Simulation summary

formula & case & functional & remark & charge state stable throughout the band gap of In0.5Ga0.5As [e] \\
\hline
substitutional Ga on the As site near the interface of Al2O3 on In0.5Ga0.5As(110) & depth 3.1 Å into In0.5Ga0.5As from interface 1 (top In0.5Ga0.5As(110)/Al2O3 interface), bonded to 2 Ga and 2 In & r²SCAN & one site in one model; shallow levels aren't counted & 0.00 \\